Crystal  Symmetry  System  Method  Result
NiIr2F9 (nickel iridium fluoride)  P321  (0001) facet, terminated by a half-occupied layer of F over Ir, 3 F and Ni  r²SCAN  direction-averaged surface stress (tensile positive) 0.5 N/m
SrP2O6  P21/c  (011) facet, terminated by a half-occupied layer of O over O, PO, a half-occupied layer of O and O, from the bulk band edges  r²SCAN  ionization potential 9.74 eV